{"compound": "Si:B,Sn grown at 800 °C with [B] = 10^18.65 cm⁻³ and [Sn] = 10^19.1 cm⁻³", "method": "Our DFT code (r2SCAN)", "log10 of the holes per cm³": 18.65, "log10 of the solubility per cm³": 19.39, "supersaturation [eV]": -0.0661}
{"compound": "10 µm zinc-blende SiC layer doped at 2×10¹⁶ cm⁻³", "method": "Quantum ESPRESSO (PBE)", "remark": "an upper limit", "log10 of the tunnelling current at breakdown [A/cm²]": -20}
{"compound": "rock-salt HgTe", "space_group": "Fm-3m", "system": "(111) surface", "method": "GGA-PBE", "remark": "perhaps lowered by a distortion", "surface energy [J/m²]": 0.13}
{"compound": "GaSrC₃", "space_group": "R3̄m, rhombohedral", "method": "r²SCAN", "density [g/cm³]": 4.22, "cohesive energy [eV/atom]": 5.79, "states at Fermi level [per eV per atom]": 0.24}
{"compound": "InBiBa₂O₆", "space_group": "R3̄, rhombohedral", "method": "HSE", "calculated least direct gap [eV]": 1.47, "density [g/cm³]": 7.69}
{"compound": "SnBaF₆", "space_group": "R3̄m, rhombohedral", "system": "(112̄0) slab", "method": "r²SCAN", "surface energy [J/m²]": 0.27}
{"compound": "Si: silicon with 2 Cu and 1 H added, in charge state −1, structure ef4358", "method": "r²SCAN", "energy from the start [eV]": -0.32}
{"compound": "half-Heusler RuNbSb", "space_group": "F4̄3m, cubic", "method": "r²SCAN", "formation energy [eV per atom]": -0.53}
{"compound": "Zn₆S₅", "space_group": "I4̄m2, tetragonal", "method": "r²SCAN", "density [g/cm³]": 3.99, "energy above competing phases [meV/atom]": 95, "cohesive energy [eV/atom]": 2.94}
{"compound": "Be₂ZnO₃", "space_group": "Cmc2₁, orthorhombic", "method": "Slack's formula on r2SCAN's elastic constants", "lattice thermal conductivity at 300 K by Slack's formula [W/(m K)]": 19.8}
{"compound": "MgNaH₃", "space_group": "R3̄c, rhombohedral", "method": "r²SCAN", "density [g/cm³]": 1.51, "energy above competing phases [meV/atom]": -13, "cohesive energy [eV/atom]": 2.25}
{"compound": "2H-Ge₀.₅Si₀.₅", "method": "r²SCAN", "density [g/cm³]": 3.93, "energy above competing phases [meV/atom]": 28, "cohesive energy [eV/atom]": 4.25}
{"compound": "Cu₄KCsSi₂", "space_group": "P6₃/mmc, hexagonal", "method": "r2SCAN+rVV10", "density [g/cm³]": 4.44, "energy above competing phases [meV/atom]": 51, "cohesive energy [eV/atom]": 3.53, "states at Fermi level [per eV per atom]": 0.43}
{"compound": "MoS2: monolayer MoS2 with 2 O and 1 H added, and 1 Mo removed, structure 4b441d", "method": "Our DFT code (PBEsol)", "energy from the start [eV]": 0.17}
{"compound": "BiYO₄", "space_group": "C2/c, monoclinic", "system": "(010) slab", "method": "r2SCAN+rVV10", "surface energy [J/m²]": 1.20}
{"compound": "CaUO4", "space_group": "R-3m", "method": "r2SCAN+rVV10", "density [g/cm³]": 7.52, "energy above competing phases [meV/atom]": -144, "cohesive energy [eV/atom]": 6.79, "experiment": "density 7.45 g/cm³"}
{"compound": "SmIr2Si2", "space_group": "I4/mmm", "system": "interstitial H", "method": "GGA-PBEsol", "remark": "4f moments left out", "binding energy of one added H atom [eV]": -0.39, "volume that one added H atom takes up [Å³]": 1.9, "change of the cell's net moment with one H atom added [μB]": 0.00}
{"compound": "GaAcGe", "space_group": "I4̄m2, tetragonal", "system": "(101) slab", "method": "r²SCAN", "surface energy [J/m²]": 0.97}
{"compound": "NaHf4Os3Au2", "space_group": "P4/mmm", "method": "r²SCAN", "magnetic moment [μB per atom]": 0.00}
{"compound": "CrLiGeO₄", "space_group": "Pmc2₁, orthorhombic", "method": "r2SCAN+U", "largest atomic moment [μB]": 2.41, "magnetisation [T]": 0.00, "lead of parallel spins over the best other order [meV per magnetic atom]": -33.8}
{"compound": "In knocked out of AlAs", "method": "PBEsol Born-Oppenheimer dynamics with relativistic knock-on kinematics", "least electron energy that displaces [keV]": 349}
{"compound": "Na3PO4", "space_group": "R3c", "method": "r²SCAN", "formation energy [eV per atom]": -2.34, "experiment": "Na3PO4 (P-421c): formation enthalpy -1917.4 kJ/mol (298 K)"}
{"compound": "Hf2Au", "space_group": "I4/mmm", "method": "r2SCAN+rVV10", "magnetic moment [μB per atom]": 0.00}
{"compound": "Al₂Np", "space_group": "Fd3̄m, cubic", "method": "the Hubbard-I limit (on PBEsol, with multiplets scaled as the lanthanides' are)", "f ion's valence in the Hubbard-I limit": 3, "energy to bring an electron from the filled bands into the f shell, in the Hubbard-I limit [eV]": 3.3}